First-principles data

With LAK on r²SCAN geometries, we obtain for an O atom (neighbours In at 2.04 Å (which has 5 O), In at 2.24 Å (5 O), In at 2.26 Å (6 O), In at 2.29 Å (7 O); 2.7 Å from the defect) at an O vacancy (charge 0; the missing O was bonded to 4 In; nearest metals In at 1.6 Å, In at 1.8 Å, In at 2.4 Å, In at 2.5 Å and In at 3.7 Å) in In2O3 (amorphous) (remark: such values missed their lab check; a learned potential made the glass) an oxygen-17 quadrupolar coupling C_Q of 3.19 MHz and an EFG asymmetry parameter η of 0.36.

Calculations on the reaction HfCl4 → HfCl3* + Cl* at a full inhibitor layer of pyrrole (bound by pyrrole → C4H4N* + ½ H2; 4.7 per nm²) on pristine W(110) (supercell area 1.48 nm², p_gas = 10 Pa) with transition-state theory on rev-vdW-DF2//r²SCAN+rVV10 (remark: not checked against measurements; with estimated vibrations) yield a base-10 logarithm of the unimolecular rate constant from the adsorbed state in s⁻¹ at 250 °C of -1.9.

With ωB97M-V//r²SCAN+rVV10, we obtain for the reaction O-H* + Ru(EtCp)2 → O-Ru(EtCp)* + EtCpH (Ru(EtCp)2 = bis(ethylcyclopentadienyl)ruthenium) at a full inhibitor layer of methanesulfonic acid (bound by MeSO3H + OH* → CH3SO3* + H2O; 3.4 per nm²), less one molecule per cell, on amorphous SiO2 with 4.1 OH per nm² (1.45 nm² cell) (remark: not checked against measurements; from a constrained structure, not a true saddle; one patch of a glass that a learned potential made; the slab has a lower form) a TS energy relative to separated reactants of 2.21 eV and a surface reaction barrier starting from the adsorbed state of 3.18 eV.

Calculations on SF6 adsorbed on Si(100)-(2×1) with one NH2 and one H per dimer, all NH2 on the same side of the row (coverage 0.85 per nm², reacted: split into SF4 (unbound) and 2 × F (on Si), 2 S-F bonds opened) with HSE06-D3//r²SCAN+rVV10 (remark: not checked against measurements; other products may be lower) yield an E_ads for reactive adsorption from the gas phase (negative if exothermic) of -3.77 eV.

Calculations on the reaction N-H* + Si3H8 → N-SiH(SiH3)2* + H2 on a-Si2N2O with mixed termination (1.7 NH2 + 3.4 OH + 3.4 NH per nm²) (1.18 nm² periodic slab model) with optB88-vdW//r²SCAN+rVV10 (remark: r2SCAN+rVV10 missed its lab check on barriers; its edge-sharing tetrahedra may be unusually reactive; one patch of a glass that a learned potential made; the slab has a lower form) yield a surface reaction barrier starting from the adsorbed state of 1.67 eV and a TS energy relative to separated reactants of 0.95 eV.

Calculations on AlHCl2_ads on iridium (111) with detailed balance with unit sticking on rev-vdW-DF2 (remark: this method missed its lab check on binding energies; a bond is so stretched that an adsorbate may be little more than its pieces) yield a desorption rate constant at 200 °C, log10(k/s⁻¹) of -15.0, a desorption rate constant at 300 °C, log10(k/s⁻¹) of -9.5 and a desorption rate constant at 400 °C, log10(k/s⁻¹) of -5.6.

With r²SCAN+rVV10, we obtain for one Ar atom in hydrogenated amorphous silicon carbide (SiC:H) with 42% H (modelled as Si40C44H60) (at one cell's lowest site, centred 2.26 Å from the nearest atom of the undisturbed glass, closest contact Ar to H 2.44 Å) (remark: not checked against measurements; the glass is a bond-switching model) a solution energy (relative to the free gas, negative if bound) of 0.02 eV and a zero-point correction to the dissolution energy of 0.02 eV.

Calculations on an O atom (bonded to 3 In; 3.18 Å from the defect) at an O vacancy (charge +2; the missing O was bonded to 2 In and 1 Ga; nearest metals In at 2.1 Å, Ga at 2.4 Å, In at 2.8 Å, In at 3.1 Å and In at 3.5 Å) in a-InGaO (In:Ga = 3:1) with LAK on r²SCAN geometries (remark: such values missed their lab check; a learned potential made the glass; includes a lasting rearrangement of the glass) yield an oxygen-17 quadrupolar coupling C_Q of 5.94 MHz.

With r2SCAN, we obtain for F incorporated on the C sublattice paired with a F interstitial defect (F_{C}–F_{i}) in 4H-SiC [P63mc, #186] (4H phase, q = 0, C lattice site with 4 C–Si distances of 1.89 Å) a Bader charge of Si (mean over 2 atoms 2.2 Å from the defect's centre, the 3rd highest in value of 3 sorts there) of 2.66 e, a Bader charge of one Si atom 2.2 Å from the defect center (2nd highest of 3 distinct values at that distance) of 2.71 e, a Bader atomic charge of a single silicon atom located 2.2 Å from the centre of the defect, ranked highest by value of 3 types at that distance of 2.78 e, a q_Bader(C) averaged over 2 atoms 3.0 Å from the defect center of -2.76 e, a q_Bader(C) averaged over 4 atoms 3.1 Å from the defect center of -2.77 e and a Bader effective charge of an individual Si atom at a distance of 3.2 Å from the defect center of 2.71 e.

Calculations on SiH2(NEt2)2 adsorbed on TiN(111), with a full layer of NH in the places of the next N (not dissociated, surface concentration 0.68E14 cm-2) with r²SCAN+rVV10 (remark: an idealized termination) yield an adsorption-induced deformation energy of the surface of 0.02 eV, an adsorbate contribution to the deformation energy of 0.07 eV, an interaction energy of the deformed adsorbate and surface of -0.86 eV and a nonlocal dispersion contribution to the adsorption energy of -0.65 eV.

With PBE0-D3(BJ)/SMD//B3LYP-D4, we obtain for Si-Si bond cleavage by aqueous HF in the Si(GeH3)2(OH)-SiH3 cluster model of SiGe (1 M etchant, 3 more waters treated explicitly, associative channel, distinct from the lowest-lying path found) (remark: this method missed its lab check) an overall free-energy barrier ΔG‡ (25 °C, largest climb from the reactants or any earlier minimum) of 98.7 kJ mol⁻¹.

Calculations on the reaction Ru(tmm)(CO)3 → C7H5O3Ru* + H* (by C-H scission; Ru(tmm)(CO)3 = tricarbonyl(trimethylenemethane)ruthenium) on pristine Pt(111) (1.07 nm² periodic slab model) with r²SCAN+rVV10 (remark: its electronic state is in doubt) yield a dTS(C–H) of the bond cleaved in the reaction of 1.53 Å and a lower limit of the transition-state imaginary frequency of 747 cm^-1.

Calculations on rutile TiO2 with 2 Al for Ti and 1 O vacancy in 16 formula units (lowest arrangement found, (001) film at +1% biaxial strain, space group Fmm2, the ideal rutile cell's axes a ≤ b) with LDA (remark: not checked against measurements; the rutile cell can't hold a distortion that may lower it) yield a unit-cell edge length a of 4.582 Å, a lattice parameter b of 4.582 Å, a unit-cell edge length c of 2.894 Å, a formula unit volume Vfu of 30.37 Å3 and a largest cell-angle deviation Δθ_max from 90° of 1.1 °.

Calculations on an In atom (with a share of the trapped electrons; neighbours O at 2.08, 2.21, 2.29 and 2.58 Å; nearest metal Ga at 2.59 Å; 3.55 Å from the defect) at interstitial H (charge -1; as a hydroxyl; nearest metals Zn at 2.4 Å, Zn at 2.5 Å, Ga at 2.5 Å, Ga at 2.5 Å and In at 2.8 Å) in InGaZnO4 (amorphous) with HSE06 ΔSCF on r²SCAN geometries (remark: not checked against measurements; a learned potential made the glass; metals trap two of the electrons, and in HSE06 such forms are almost never as stable as charge +1; without the cell's charged background, about 0.2 eV higher per unit of positive charge) yield a ΔEB(In 3d) with respect to the pristine-film In average of -0.14 eV.

With r2SCAN, we obtain for a vacancy on the Ge sublattice paired with a F interstitial defect (V_{Ge}–F_{i}) in zinc-blende Si0.5Ge0.5 (ordered-alloy cell, N↑ − N↓ equivalent to 2 μB with defect charge -1 and 1 μB with defect charge -2) (remark: the spin is unsure; one charge would lose its carrier to a band; from an extrapolated curve; such values missed their lab check) a relaxation energy in charge state -2, from the equilibrium geometry of charge state -1 of 0.12 eV and a S (q = -2, from the q = -1 geometry) of 9.2.

With transition-state theory with Eckart tunneling on CCSD(T)//ωB97X-D3(BJ), we obtain for gas-phase silyl group transfer between SiH2Cl2 and Si2Cl6 producing SiHCl2SiCl3 and SiHCl3 (remark: not checked against measurements) a log₁₀ of the second-order rate constant (cm³ molecule⁻¹ s⁻¹) in the infinite-pressure limit at 100 °C of -56.0, a log₁₀ of the second-order rate constant (cm³ molecule⁻¹ s⁻¹) in the infinite-pressure limit at 200 °C of -47.4, a log₁₀ of the second-order rate constant (cm³ molecule⁻¹ s⁻¹) in the infinite-pressure limit at 300 °C of -41.8 and a log₁₀ of the second-order rate constant (cm³ molecule⁻¹ s⁻¹) in the infinite-pressure limit at 400 °C of -37.8.